DFT results

When Rb2Li14Pb3O14 (#71) is calculated with r²SCAN, the rms displacement along one axis at 0 K (Rb) is 0.054 Å, the rms displacement along one axis at 0 K (Li) is 0.080 Å, the rms displacement along one axis at 0 K (Pb) is 0.028 Å and the rms displacement along one axis at 0 K (O) is 0.059 Å.
When Cs2Li2ThTe4 (#12) is calculated with r²SCAN+rVV10, the rms displacement along one axis at 0 K (Cs) is 0.050 Å, the rms displacement along one axis at 0 K (Li) is 0.095 Å, the rms displacement along one axis at 0 K (Th) is 0.033 Å and the rms displacement along one axis at 0 K (Te) is 0.043 Å.
We ran r²SCAN on Sr2AgBiO6 (#14) and found that its rms displacement along one axis at 0 K (Ag) is 0.034 Å, its rms displacement along one axis at 0 K (Sr) is 0.042 Å, its rms displacement along one axis at 0 K (Bi) is 0.028 Å and its rms displacement along one axis at 0 K (O) is 0.060 Å.
We ran r²SCAN on Ba2CaCuGa2F14 (C2/c) and found that its rms displacement along one axis at 0 K (Ba) is 0.039 Å, its rms displacement along one axis at 0 K (Ca) is 0.048 Å, its rms displacement along one axis at 0 K (Cu) is 0.043 Å, its rms displacement along one axis at 0 K (Ga) is 0.039 Å and its rms displacement along one axis at 0 K (F) is 0.065 Å.
We ran r²SCAN+U on NiRuF6 (#148) and found that its rms displacement along one axis at 0 K (Ni) is 0.041 Å, its rms displacement along one axis at 0 K (Ru) is 0.033 Å and its rms displacement along one axis at 0 K (F) is 0.062 Å.
When Ba2CaSeO6 (#225) is calculated with r²SCAN, the rms displacement along one axis at 0 K (Ba) is 0.035 Å, the rms displacement along one axis at 0 K (Ca) is 0.043 Å, the rms displacement along one axis at 0 K (Se) is 0.031 Å and the rms displacement along one axis at 0 K (O) is 0.058 Å.
When BaLa2Se4 (#62) is calculated with r²SCAN+rVV10, the rms displacement along one axis at 0 K (Ba) is 0.040 Å, the rms displacement along one axis at 0 K (La) is 0.037 Å and the rms displacement along one axis at 0 K (Se) is 0.045 Å.
We ran r²SCAN+rVV10 on Ba4GeP4 (#218) and found that its rms displacement along one axis at 0 K (Ba) is 0.041 Å, its rms displacement along one axis at 0 K (Ge) is 0.041 Å and its rms displacement along one axis at 0 K (P) is 0.056 Å.
We ran r²SCAN on Hf2FePtBi2 (#122) and found that its rms displacement along one axis at 0 K (Hf) is 0.030 Å, its rms displacement along one axis at 0 K (Fe) is 0.039 Å, its rms displacement along one axis at 0 K (Pt) is 0.029 Å and its rms displacement along one axis at 0 K (Bi) is 0.029 Å.
When NiGaO3 (#2) is calculated with r²SCAN+U, the rms displacement along one axis at 0 K (Ni) is 0.034 Å, the rms displacement along one axis at 0 K (Ga) is 0.036 Å and the rms displacement along one axis at 0 K (O) is 0.051 Å.
When MnFe3Al4 (#123) is calculated with r²SCAN, the rms displacement along one axis at 0 K (Mn) is 0.040 Å, the rms displacement along one axis at 0 K (Fe) is 0.042 Å and the rms displacement along one axis at 0 K (Al) is 0.048 Å.
We ran r²SCAN+U on LiMnPO4 (#63) and found that its rms displacement along one axis at 0 K (Li) is 0.089 Å, its rms displacement along one axis at 0 K (Mn) is 0.044 Å, its rms displacement along one axis at 0 K (P) is 0.040 Å and its rms displacement along one axis at 0 K (O) is 0.057 Å.
When Al2Te5 (#12) is calculated with r²SCAN+rVV10, the rms displacement along one axis at 0 K (Al) is 0.057 Å and the rms displacement along one axis at 0 K (Te) is 0.043 Å.
We ran r²SCAN+U+rVV10 on rhombohedral CrBr3 and found that its rms displacement along one axis at 0 K (Cr) is 0.044 Å and its rms displacement along one axis at 0 K (Br) is 0.047 Å.
When reidite (ZrSiO4) is calculated with r²SCAN, the rms displacement along one axis at 0 K (Zr) is 0.031 Å, the rms displacement along one axis at 0 K (Si) is 0.038 Å and the rms displacement along one axis at 0 K (O) is 0.050 Å.
When monoclinic Li2CO3 is calculated with r²SCAN, the rms displacement along one axis at 0 K (Li) is 0.082 Å, the rms displacement along one axis at 0 K (C) is 0.053 Å and the rms displacement along one axis at 0 K (O) is 0.065 Å.
We ran r²SCAN on Ag3PSe4 (Pmn21) and found that its rms displacement along one axis at 0 K (Ag) is 0.057 Å, its rms displacement along one axis at 0 K (P) is 0.048 Å and its rms displacement along one axis at 0 K (Se) is 0.048 Å.
We ran r²SCAN on Ba5Rh2O9 (P321) and found that its rms displacement along one axis at 0 K (Ba) is 0.038 Å, its rms displacement along one axis at 0 K (Rh) is 0.032 Å and its rms displacement along one axis at 0 K (O) is 0.061 Å.
We ran r²SCAN+rVV10 on Sb4Se3 (R-3m) and found that its rms displacement along one axis at 0 K (Sb) is 0.045 Å and its rms displacement along one axis at 0 K (Se) is 0.047 Å.
When Ca2PN3 (Cmce) is calculated with r²SCAN, the rms displacement along one axis at 0 K (Ca) is 0.046 Å, the rms displacement along one axis at 0 K (P) is 0.038 Å and the rms displacement along one axis at 0 K (N) is 0.055 Å.
We ran r²SCAN on CaIn2F8 (#12) and found that its rms displacement along one axis at 0 K (Ca) is 0.050 Å, its rms displacement along one axis at 0 K (In) is 0.036 Å and its rms displacement along one axis at 0 K (F) is 0.068 Å.
When YAgW2O8 (#12) is calculated with r²SCAN, the rms displacement along one axis at 0 K (Ag) is 0.054 Å, the rms displacement along one axis at 0 K (Y) is 0.036 Å, the rms displacement along one axis at 0 K (W) is 0.028 Å and the rms displacement along one axis at 0 K (O) is 0.057 Å.
When Mg14CoVO16 (#123) is calculated with r²SCAN+U, the rms displacement along one axis at 0 K (Mg) is 0.047 Å, the rms displacement along one axis at 0 K (Co) is 0.038 Å, the rms displacement along one axis at 0 K (V) is 0.036 Å and the rms displacement along one axis at 0 K (O) is 0.051 Å.
When Y2GeO5 (#14) is calculated with r²SCAN, the rms displacement along one axis at 0 K (Y) is 0.035 Å, the rms displacement along one axis at 0 K (Ge) is 0.034 Å and the rms displacement along one axis at 0 K (O) is 0.057 Å.